DFT results

crystal  symmetry  system  theory  remark  result
bare β-Ga2O3(010)  -  surface O atom (bonded to H and 2 Ga; level with the adsorbate-free surface's top heavy atom) beside the adsorbed product of the step H2O → OH* + H* (H2O dissociates at a bond to H), coverage 0.73 per nm²  r²SCAN+rVV10  the surface is metastable, as it has a lower form; the product may have lower forms  O-H bond distance 0.96 angstrom; distance from O to its nearest bonded Ga neighbour 1.89 angstrom; longest O–Ga bond 2.04 angstrom
Hf$_{0.5}$Zr$_{0.5}$O$_{2}$ in space group Pca2₁ (No. 29)  -  (101) epitaxial film, biaxial strain of +3%, alloy modelled by one Hf$_{16}$Zr$_{16}$O$_{64}$ SQS, spatially uniform switching by oxygen transit through the metal planes, via Pbcm  r²SCAN+rVV10  this method missed its lab check; real films switch at far lower fields  intrinsic coercive field from the maximum slope of the switching path, forward 18.1 MV/cm; intrinsic switching field from the maximum slope of the energy path, backward 18.0 MV/cm
TiTaN2  I41/amd  Zn on N's site, an ordered alloy  r2SCAN  not checked against measurements  defect formation energy of dissolved Zn, chemical potentials set by bulk Zn and N$_{2}$ 6.66 eV
tantalum diboride  P6/mmm  $\mathrm{Hf_{Ta}}$ defect  optB86b-vdW on r²SCAN geometries  not checked against measurements  dissolution energy of Hf with elemental bulk Hf and Ta as reference states -1.21 eV
clean rutile GeO$_{2}$(110)  -  ordered monolayer of the thiol C4H10S (R-SH → RS* + H*, R = butyl, H* on a surface anion), 2.8 molecules/nm², 1 per cell  r²SCAN+rVV10 on rev-vdW-DF2 geometries  this kind of calculation missed its lab check; sensitive to the slab's thickness; such changes were mostly too negative  coating-induced work function change Δφ from the vacuum level shift under flat-band conditions -1.76 eV
bare (101) surface of anatase TiO$_{2}$  -  ordered monolayer of the carboxylic acid C8H8O2 (R-COOH → RCOO* + H*, R = benzyl, H* on a surface anion), 5.17 molecules/nm², 2 per cell  rev-vdW-DF2  this kind of calculation missed its lab check  film thickness from the topmost atom of the uncoated substrate to the topmost atom of the monolayer, ignoring hydrogen 7.4 angstrom
diamond-cubic Ge  Fd-3m  Al on Ge's site next to S on Ge's site, at the measured lattice, charge 0, spin 1/2, about C3v symmetry, nucleus: Ge with 3 Ge at 2.45 to 2.46 Å and 1 S at 2.51 Å, with the most spin, mean of 3 alike  DD-PBE0 on HSE06 geometries  the cell is far too small for this state; sensitive to the k-mesh; the isotropic part lacks core polarization  isotropic hyperfine coupling A$_{iso}$ of the ⁷³Ge nucleus -41.4 MHz; uniaxial part (A∥ − A$_{iso}$)/2 of the Ge-73 hyperfine tensor -4.68 MHz
clean Si$_{0.5}$Ge$_{0.5}$(100)-p(2×2) with buckled dimers  -  Si atom (in SiH3; bonded to 3 H, and to Ge of the surface) of reacted Si2H6 (split into SiH3 (on Si) and SiH3 (on Ge)), at a coverage of 0.82/nm²  r²SCAN ΔSCF on r²SCAN+rVV10 geometries  its lab check passed, but had no case like this; one random arrangement of the alloy; other products may be lower  E$_{B}$(Si 2p3/2) (adsorbate-free surface E$_{vac}$ = 0, calibrated to one experimental line) 105.11 eV; ΔBE(Si 2p3/2) vs. the substrate peak 0.90 eV; initial-state component of the Si 2p3/2 binding energy shift with respect to the substrate line -0.27 eV; final-state contribution to the Si 2p3/2 core-level shift relative to the substrate peak 1.17 eV